- amorphous HfO₂ surface bearing 6.7 OH groups per nm², reaction Hthd → thd* + H* (by O-H scission; Hthd = 2,2,6,6-tetramethyl-3,5-heptanedione (enol)), 2.39 nm² cell, gas at 10 Pa: transition-state theory on ωB97M-V//r2SCAN+rVV10 (remark: r2SCAN+rVV10 missed its lab check on sticking probabilities; a lower path may exist; an unconfirmed saddle; one patch of a glass that a learned potential made; other bonds change too; the product can fall back, so it assumes a further step that takes 1 s; with estimated vibrations) log10 of the net rate per site in s⁻¹ at 150 °C, ignoring competing reactions 0.8, log10 of the net rate per site in s⁻¹ at 250 °C, ignoring competing reactions 0.6, log10 of the net rate per site in s⁻¹ at 350 °C, ignoring competing reactions -0.6, log10 of the net rate per site in s⁻¹ at 450 °C, ignoring competing reactions -2.5